| Crystal | Space group | Method | Result |
|---|---|---|---|
| Ca1 Co2 Ga1 | No. 51 | r²SCAN | EFG tensor eigenvalue V$_{zz}$ for Ca 1.11 ×10²¹ V/m²; electric field gradient asymmetry η at the calcium nucleus 0.97; unsigned quadrupole coupling constant (QCC) of Ca 1.10 MHz; frequency of the uppermost Ca NQR line 0.211 MHz; EFG tensor eigenvalue V$_{zz}$ for Ga 5.79 ×10²¹ V/m²; electric field gradient asymmetry η at the gallium nucleus 0.32 |
| B2 Ni1 W2 | No. 71 | r²SCAN | EFG tensor eigenvalue V$_{zz}$ for B 0.51 ×10²¹ V/m²; electric field gradient asymmetry η at the boron nucleus 0.59; unsigned quadrupole coupling constant (QCC) of B 0.499 MHz; frequency of the uppermost B NQR line 0.264 MHz |